Crystal	Space group	Functional	Remark	Result
tetragonal CaZrFe₄Si₄	P4/mmm, no. 123	DFT (r2SCAN)	-	average Bader charge of Ca 1.32 e; average Bader charge of Zr 1.64 e; average Bader charge of Fe 0.04 e; average Bader charge of Si -0.78 e
LuCr4Al8	I4/mmm	DFT (r2SCAN)	-	site-averaged Cr spin moment (incl. induced contributions) 2.92 Bohr magnetons
tetragonal Ca₂Ir₃CuSn₄	P4̄m2, no. 115	DFT (r2SCAN)	-	bare plasma frequency ωpl 3.98 eV; r.m.s. Fermi speed 4.81 ×10⁵ m/s; product of resistivity and mean free path 15.8 ×10⁻¹⁶ Ω m²; ωp,min 2.80 eV; largest intraband plasma frequency 4.46 eV; ρλ along the most favorable axis 13.0 ×10⁻¹⁶ Ω m²
monoclinic KTl₂UCl₈	P2/m, no. 10	hybrid DFT (HSE06)	-	calculated electronic band gap 1.92 eV
trigonal ZnAm₆Si₂S₁₄	P3, no. 143	DFT (r2SCAN)	-	Zn 3d PDOS at EF (states/eV/Zn atom) 0.018; Am 6d PDOS at EF (states/eV/Am atom) 0.053; Am 5f PDOS at EF (states/eV/Am atom) 1.14; Si 3p PDOS at EF (states/eV/Si atom) 0.007; S 3p PDOS at EF (states/eV/S atom) 0.18
rhombohedral CaRhIr₂Al₄	R3̄m, no. 166	DFT (r2SCAN)	-	n(Rh 4d) per atom summed over filled states 8.5; centroid of the occupied Rh 4d PDOS (EF = 0) -3.63 eV; n(Ir 5d) per atom summed over filled states 8.3; centroid of the occupied Ir 5d PDOS (EF = 0) -3.23 eV; n(Al 3p) per atom summed over filled states 2.2; centroid of the occupied Al 3p PDOS (EF = 0) -3.97 eV
SrMg14CoO16	Pmmm	r2SCAN+U shifted to the HSE06 gap	-	na(589 nm) 1.76; real part of the refractive index for E ∥ b at 589 nm 1.75; index of refraction along c at a wavelength of 589 nm 1.74
monoclinic Fr₃TlO₂	P2₁/m, no. 11	r2SCAN+rVV10	-	ΔHf -1.13 eV per atom
orthorhombic Na₂Pd₃O₄	Immm, no. 71	DFT (r2SCAN)	-	magnitude of CQ(O) 4.28 MHz; frequency of the uppermost O NQR line 1.27 MHz
PdAuGa3	Immm	DFT (r2SCAN)	-	ρλ product along the least favorable axis 18.0 ×10⁻¹⁶ Ω m²
cubic MgFeRh₂	Fm3̄m, no. 225	DFT (r2SCAN)	-	magnetic moment 1.10 Bohr magnetons per atom
Cr2S3	R-3c	DFT (r2SCAN)	-	m* of holes parallel to the (001) plane 1.2 m_e; c-axis hole mass mh,c 0.70 m_e
monoclinic Rb₂VSe₂S	C2/m, no. 12	r2SCAN+rVV10	-	magnetic moment 0.00 Bohr magnetons per atom
monoclinic Rb₂CdU₂Se₆	C2/m, no. 12	r2SCAN+rVV10	-	magnetic moment at the U site 2.04 Bohr magnetons
orthorhombic CsLuFeO₃	Cmcm, no. 63	r2SCAN+U shifted to the HSE06 gap	-	RI (long-wavelength limit) 1.92; optical permittivity ε_opt 3.70; RI at 589 nm 1.99; zero-frequency electronic birefringence Δn(0) 0.139; birefringence (λ = 589 nm) 0.178; photon energy hν at the 1 per micron onset of direct absorption 2.76 eV
BaCa2Ir	Cmcm	r2SCAN+rVV10	-	Ba 5d PDOS at EF (states/eV/Ba atom) 0.79; Ca 3d PDOS at EF (states/eV/Ca atom) 0.30; Ir 5d PDOS at EF (states/eV/Ir atom) 0.27
rhombohedral Y₂CrIr₃	R3̄m, no. 166	DFT (r2SCAN)	With all its spins parallel, the crystal lies 25 meV per spin above this order in r2SCAN, which is far less than in the model. So its spins don't follow the model, and none of these values can be relied on	site-averaged Cr spin moment (incl. induced contributions) 2.2 Bohr magnetons
monoclinic AuSb	Cm, no. 8	DFT (r2SCAN)	-	ratio of absorption cross-section to particle volume for a small sphere suspended in water at wavelengths of 400 to 700 nm 6.5 μm²/μm³; ratio of absorption cross-section to particle volume for a small sphere suspended in water at wavelengths of 700 to 1350 nm 1.6 μm²/μm³
rhombohedral Ti₃V₃Ir₂	R32, no. 155	DFT (r2SCAN)	metallic, and in good metals electrons carry most of the heat	Pugh ratio (K/G) 2.28; longitudinal sound velocity vL 5.64 km s⁻¹; transverse sound velocity 2.97 km s⁻¹; mean sound speed 3.32 km s⁻¹; characteristic Debye temperature Θ 405 K; theoretical minimum κL 1.1 W/m·K
monoclinic Er(IO₃)₃	P2₁/c, no. 14	DFT (r2SCAN)	-	shortest I–O bond length 1.80 Å; shortest Er–O bond length 2.24 Å
orthorhombic Cu₂NiGeO₄	Fmm2, no. 42	r2SCAN+U	-	mean atomic volume 11.6 A^3/atom
rhombohedral ordered CdTe₀.₂₅Se₀.₇₅	R3m, no. 160	r2SCAN+rVV10	-	shear modulus 14.2 GPa; modulus of elasticity 38.9 GPa; Poisson ratio 0.37; ρ 5.66 g/cm^3; K 50.5 GPa; universal anisotropy index A^U 1.3
tetragonal Sc₂RuInC	P4/mmm, no. 123	DFT (r2SCAN)	-	shortest Ru–C bond length 1.98 Å; shortest Sc–C bond length 2.29 Å; shortest Sc–In bond length 3.03 Å
triclinic Li₂PdP₄O₁₂	P1̄, no. 2	r2SCAN + spin-orbit coupling	-	valence-band split-off energy 0.35 eV; spin-orbit-induced spin splitting in the valence band 0.00 meV; spin-splitting parameter α of the valence band 0.00 eV Å; magnitude of the conduction-band spin splitting 0.00 meV; spin-splitting coefficient α for conduction electrons 0.00 eV Å